We ran r²SCAN on the 119Sn Mössbauer spectrum of L21 Rh2NiSn and found that its isomeric shift of Sn referred to CaSnO3 or SnO2 is 1.32 mm/s and its (V_xx − V_yy)/V_zz at the Sn site is 0.00.

When ordered TiFeRhIn0.5Ga0.5 (P-4m2, tetragonal) is calculated with r²SCAN+SOC, the magnetocrystalline anisotropy energy per unit volume is -0.14 MJ/m³ and the magnetocrystalline anisotropy energy is -0.049 meV per magnetic atom.

When the 193Ir Mössbauer spectrum of Mg6IrPd5 (Cmmm, orthorhombic) is calculated with r²SCAN, the iridium quadrupole splitting Δ is -0.29 mm/s, the EFG V_zz (Ir) is -1.85 ×10²¹ V/m² and the (V_xx − V_yy)/V_zz at the Ir site is 0.33.

When Li3TiV2O6 (P-1, triclinic) is calculated with r²SCAN, the lowest magnon propagation speed is 1.9 km/s.